Computed values

Calculations on SiH3(ad) on a Rh(211) slab preloaded with 1.7 acac ligands per nm² (1.78 nm² cell, acac: acetylacetonate) with rev-vdW-DF2 (remark: an adsorbed state may be short-lived) yield a shortest adsorbate-to-substrate Si–Rh bond distance of 2.35 Å, a shortest adsorbate-to-substrate H–Rh bond distance of 1.65 Å and a longest Si–H bond in the adsorbed species of 1.89 Å.